We ran Stillinger-Weber (force field) on monoclinic Cd₆Se₃TeS₂ in P2 and found that its VRH shear modulus G is 19.06 GPa, its modulus of elasticity (Hill average) is 51.38 GPa, its Poisson's ratio (Voigt–Reuss–Hill average) is 0.348, its longitudinal wave velocity of the polycrystalline aggregate is 3.773 km/s, its v_t (polycrystal) is 1.823 km/s and its θ_D from the mean sound velocity is 204.3 K.

We ran DFT-LDA on Suzuki-type CoLi₆Cl₈ ((111) biaxial strain, ε = -0.8%) and found that its net magnetization is 0.20 μB/atom.

When MnP-type PtGe in Pnma is calculated with DFT-LDA, the electronic DOS in a window of about ±0.2 eV centered on the Fermi energy is 0.256 states/eV per atom.

When tetragonal TiSrN₂ in P4/nmm (under an applied pressure of 15 GPa) is calculated with DFT (PBEsol), the min. optical phonon freq. at Γ (imag. as negative) is 122.6 cm-1.

We ran DFT (PBEsol) on monoclinic TaBiBa₂O₆ in C2/m and found that its cell volume per atom is 15.7 Å³/atom.

When cubic SnN in Fm3̄m is calculated with DFT (PBE), the elastic stiffness constant C44 is 58.20 GPa, the Poisson's ratio (Voigt–Reuss–Hill average) is 0.309, the longitudinal wave velocity of the polycrystalline aggregate is 5.208 km/s, the v_t (polycrystal) is 2.739 km/s and the θ_D from the mean sound velocity is 369.0 K.

When orthorhombic Al₂PAs in Pmn2₁ is calculated with DFT (PBEsol), the cell volume per atom is 21.6 Å³/atom.

When NbWTi2Se8 in P3m1 (at 6 GPa) is calculated with PBE+D3(BJ), the cell parameter a is 3.321 angstrom, the length of lattice vector c is 23.77 angstrom, the density is 7.343 g/cc, the mean nearest-neighbour distance is 2.528 angstrom and the mean Ti-site bond distance (CN = 6) is 2.510 angstrom.

When tetragonal Hf₂CaSrO₆ in I4̄2m is calculated with DFT (PBEsol) (remark: doubtful: it includes the strain energy of another functional's geometry), the E_form is -3.48 eV/atom.

We ran PET-MAD-S 1.6 (machine-learned potential) on hexagonal TaP in P6̄m2 and found that its min. optical phonon freq. at Γ (imag. as negative) is 345.4 cm-1.

We ran GW (G₀W₀@PBE) on orthorhombic MgKHBr₂ in Pmmm (in the unit cell of RbMgHBr₂) and found that its computed min. direct gap is 6.513 eV.

We ran DFT (PBE) on tetragonal NiCo₅Ru₂ in P4/mmm and found that its electronic DOS in a window of about ±0.2 eV centered on the Fermi energy is 1.318 states/eV per atom, its spin polarization P close to the Fermi level is -28.36 % and its largest on-site spin moment is 1.647 μB.